Computed values

[DD-RSH-CAM] AlIn₂P₃ (Pm): calculated width of the largest electronic gap close to E_F = 2.088 eV, calculated gap between the highest occupied and lowest unoccupied levels = 2.088 eV
[r2SCAN+SOC] Au₈CaPt₄ (C2/m), neutral Au antisite on the Pt site, 26-site supercell: average DOS within approximately ±0.4 eV of the Fermi level = 0.420 states/eV per atom
[SOGGA] C₂FeLiO₆ (R3̄), substitutional N on the O site, 1 out of 24 (remark: not the ground state; doubtful: it includes the strain energy of another functional's geometry): substitution energy = 3.70 eV
[AM05] Hf4RhZn (P4/mmm), Nb substituting for Hf (13-fold site), 1 in 16: average DOS within approximately ±0.4 eV of the Fermi level = 0.672 states/eV per atom